| Compound | Space group | Functional | Remark | Result |
|---|---|---|---|---|
| ZrW6Mo | No. 123 | r²SCAN | - | closest W–Mo contact distance 2.75 Å; W–W nearest-neighbor distance 2.75 Å; closest Zr–W contact distance 2.80 Å |
| Na2HoTmS4 | No. 10 | HSE06 | 4f levels left out | computed minimum vertical gap between the valence and conduction bands 3.24 eV |